Simulation summary

According to PBEsol, the (10$\bar{1}$0) face of Hf$_{2}$Ni$_{9}$Sn (P$\bar{3}$m1, No. 164) (without spin polarization) has a surface energy per unit area of 2.32 J/m^2. According to r²SCAN, the (110) surface of Co3C (Pnma) has a surface energy per unit area of 2.16 J/m^2. According to r²SCAN, the (321) surface of Cr5Si3 (I4/mcm) has a surface energy per unit area of 1.99 J/m^2. At the r²SCAN level, the (2$\bar{1}$$\bar{1}$3) face of Ni$_{8}$Be$_{3}$AlSi$_{4}$ (R3, No. 146) (without spin polarization) shows a surface energy per unit area of 2.20 J/m^2.